Computed values

LAK ΔSCF on r2SCAN geometries predicts that a Ga atom (neighbours O at 1.80, 1.80, 1.88 and 1.91 Å; nearest metal Zn at 2.97 Å; 2.62 Å from the defect) at an O vacancy (charge +2; the missing O was bonded to 2 In and 1 Ga; nearest metals In at 2.1 Å, In at 2.5 Å, Ga at 2.6 Å, Ga at 3.2 Å and Zn at 3.6 Å) in underdense amorphous InGaZnO4 of density 5.53 g/cm³ (remark: not checked against measurements; a learned potential made the glass; includes a lasting rearrangement of the glass; without the cell's charged background, about 0.2 eV higher per unit of positive charge) has a Ga 2p XPS binding energy shift vs. the mean over Ga atoms in the defect-free film of 0.13 eV.